Calculated properties

Q: What does r2SCAN shifted to the HSE06 gap give for AgBi2NbO6 (P21/c)?
A: The onset of direct absorption at 1 per μm is 3.68 eV, the computed onset above band gap is 0.60 eV, the onset of direct absorption at 10 per μm is 3.89 eV, the direct absorption at 589 nm is 0.00 per μm and the efficiency of an ideal solar cell 0.5 μm thick by direct absorption is 0.6 %.